According to r²SCAN, Lu4CS3 (space group Cmmm) has an energy of formation of -1.88 eV per atom. According to TPSS, K2SF2Cl4 (space group I4/mmm) has an energy of formation of -1.33 eV per atom. According to r2SCAN+rVV10, MnNi6Ga intermetallic (space group P-6m2) has an energy of formation of -0.21 eV per atom. At the r²SCAN level, CaNiO (calcium nickel oxide) (space group P42/mmc) shows an energy of formation of -1.58 eV per atom. At the GGA-PBEsol level, scheelite-type WBaO4 shows an energy of formation of -2.70 eV per atom. As measured, WBaO4 (I41/a) has a formation enthalpy of -402 kcal/mol (298 K). At the GGA-PBEsol level, Ti3Pt2Cu2Al intermetallic (space group Pmm2) shows an energy of formation of -0.51 eV per atom. At the r²SCAN level, Co2Pt3 intermetallic (space group R-3m) shows an energy of formation of -0.02 eV per atom. At the HSE06+D3(BJ) level, ordered VPtSe3.5Te0.5 (space group P3m1) (moments aligned ferromagnetically) (remark: doubtful: it includes the strain energy of another functional's geometry) shows an energy of formation of -0.57 eV per atom. At the MACE-MPA-0 (machine-learned potential) level, BaCaZnSe3 (barium calcium zinc selenide) (space group P1) (P1 site ordering, fraction of unlike pairs = 67%) shows an energy of formation of -1.51 eV per atom. According to SevenNet-0 (machine-learned potential), Ti4GaSn intermetallic (space group P-6m2) has an energy of formation of -0.39 eV per atom. According to RPA@r2SCAN, LaSb (lanthanum antimonide) (space group F-43m) has an energy of formation of -0.74 eV per atom. As measured, LaSb (NaCl type, Fm-3m) has a formation enthalpy of -70.8 kcal/mol, or -1.54 eV/atom. According to HSE, Cu3Ta13 intermetallic (space group Amm2) has an energy of formation of 0.11 eV per atom. At the mBEEF level, ordered Mg0.5Hg0.25Zn0.25Te (space group P3m1) shows an energy of formation of -0.69 eV per atom. According to r²SCAN, SrCuNiP2 (space group F222) (F222 order) has an energy of formation of -0.74 eV per atom. At the r²SCAN level, Ru2NiSn intermetallic (space group P4/mmm) shows an energy of formation of 0.12 eV per atom. At the LAK level, PtCo3Ag3Cu intermetallic (space group P-4m2) (remark: doubtful: it includes the strain energy of another functional's geometry) shows an energy of formation of 0.36 eV per atom.